Simulation summary

1. BBr2I + HI → BBrI2 + HBr (gas-phase protonolysis): ωB97M-V//ωB97X-D3(BJ) (remark: this method missed its lab check on activation energies) enthalpic barrier at 298 K from infinitely separated reactants along the singlet reaction path 94.8 kJ/mol
2. amorphous In-Ga-Zn oxide (In:Ga:Zn = 5:1:3), O atom (neighbours Ga at 1.81 Å (which has 4 O), In at 2.10 Å (5 O), In at 2.16 Å (6 O)), defect-free, quenched sample 5: LAK ΔSCF on r2SCAN geometries (remark: not checked against measurements; a learned potential made the glass) O 1s core-level binding energy shift relative to the O average in the defect-free film 0.20 eV